Calculated properties

Sc11Nb3O24 (P1) | DFT-r2SCAN | highest longitudinal-optic (LO) polar mode frequency 810 cm^-1
MgZnS2 (Pna21) | DFT-r2SCAN | highest longitudinal-optic (LO) polar mode frequency 406 cm^-1
La2ZnTi2O8 (P-4m2) | DFT-r2SCAN | highest longitudinal-optic (LO) polar mode frequency 844 cm^-1
YSiS3 (P2_1/c) | DFT-r2SCAN | highest longitudinal-optic (LO) polar mode frequency 583 cm^-1